DFT results

r²SCAN gives V₄MnRu (space group P4/mmm, no. 123) a wavelength of the dip in reflectivity of 490 nm and a reflectance R(λ_dip) of 58 %.

HSE06 gives Tl₂PbBr₄ (space group Pbam, no. 55) a calculated E_g of 3.30 eV.

r²SCAN gives Ta₆CrRu₅ (space group Cmmm, no. 65) a mean net atomic charge of Ta from Bader analysis of 1.06 e, a mean net atomic charge of Cr from Bader analysis of -0.15 e and a mean net atomic charge of Ru from Bader analysis of -1.25 e.

r2SCAN+rVV10 predicts that C₁₆H₂₈N₂NiO₈ (space group P1̄, no. 2) has a mean net atomic charge of N from Bader analysis of -1.07 e, a mean net atomic charge of H from Bader analysis of 0.05 e, a mean net atomic charge of Ni from Bader analysis of 1.25 e, a mean net atomic charge of C from Bader analysis of 0.56 e and a mean net atomic charge of O from Bader analysis of -1.20 e.